First-principles data

Formula & Space group & Case & Method & Cubic forces at classical thermal displacements percent of harmonic & Four phonon percent of heat carrying phonons scattering & Tunnelling percent of conductivity \\
\hline
LiMnBO3 & P-6 & at 600 K & r²SCAN+U & 22 & 22 & 14 \\
Sr$_{2}$Cu(BO$_{3}$)$_{2}$ & C2/m & T = 600 K & r²SCAN & 20 & 29 & 27 \\
HgZn$_{2}$Se$_{3}$ & Cc & T = 300 K & r²SCAN+rVV10 & 23 & 24 & 10 \\
vanadium monoxide (VO) & Pmmn & T = 300 K & r²SCAN+U & 16 & 6 & 0.00 \\
alane (AlH$_{3}$) & R-3c & T = 300 K & r²SCAN & 19 & 5 & 0.00 \\
Ba$_{2}$Zr$_{3}$S$_{8}$ & C2/m & T = 300 K & r²SCAN+rVV10 & 19 & 6 & 8 \\
Y$_{2}$CoPdO$_{6}$ & P2$_{1}$/c & T = 300 K & r²SCAN+U & 15 & 7 & 9 \\
BaZnBe$_{2}$(BO$_{3}$)$_{2}$F$_{2}$ & P-3 & T = 300 K & r²SCAN & 13 & 6 & 7 \\
RhSiTe$_{3}$ & R-3 & T = 600 K & r²SCAN+rVV10 & 22 & 7 & 1 \\
YVO3 & P63cm & at 600 K & r²SCAN+U & 23 & 6 & 15 \\
Sr3BiAlO6 & P21/c & at 600 K & r²SCAN & 23 & 9 & 28 \\
YFeO$_{4}$ & I4$_{1}$/amd & T = 300 K & r²SCAN+U & 18 & 13 & 6 \\